TiN (B1) at N richness 0.98
functional: VASP (PBEsol)
{100} facet fraction: 96.6 %
average work function: 3.25 eV
average surface stress: 4.23 N/m